DFT results

Compound, Space group, System, Theory, Remark, Result
ordered Sn₀.₀₆₂₅Ge₀.₅₆₂₅Si₀.₃₇₅, R3m, "neutral point defect V_Ge (site 8 of 9), supercell size: 48 atoms", vdW-DF-cx, -, calculated ε(lowest unoccupied) − ε(highest occupied) 0.000 eV
Ag₂La₂O₅(100) slab, C2/m, 18.4 Å thick film, AM05, -, E_vac − EF 4.8 eV
AgCu8Se6, R-3, "Te substituting for Se, 1 in 12", r2SCAN, "doubtful: the cells may differ in a second way, such as a distortion that only some of them made, so their differences needn't come from the stated change", "unit-cell parameter a 6.822 Å; length of lattice vector c 21.08 Å; ⟨dNN⟩ (dopant site, 6-fold coordination) 2.725 Å; relative change in volume per atom 2.269 %"
PdRh₂, I4/mmm, -, PET-MAD-S 1.6 (machine-learned potential), -, volume 14 A^3/atom
PdPt₄MnAs, P4/mmm, -, r2SCAN-L, -, DOS near EF (about ±0.4 eV) 0.402 states/eV per atom; electron spin polarization in an energy window around EF 27.60 %; maximum site-projected spin moment 4.070 μB
Au₅CaGe₂, Immm, -, r2SCAN, -, density ρ 12.15 g cm⁻³; average nearest-neighbor distance ⟨dNN⟩ 2.590 Å; unit-cell parameter a 4.274 Å; b 7.257 Å; length of lattice vector c 10.31 Å; average distance from Ge to its 7 nearest neighbors 2.689 Å
Li₂TeCl₆, P3̄1m, "freestanding sheet, 2-layer stack", vdW-DF3-opt1, -, electron affinity (EA) 4.5 eV
LaFeGe3, I4mm, "(100) surface, 8.6 Å film", PBEsol, -, magnetic moment 0.2 Bohr magnetons per atom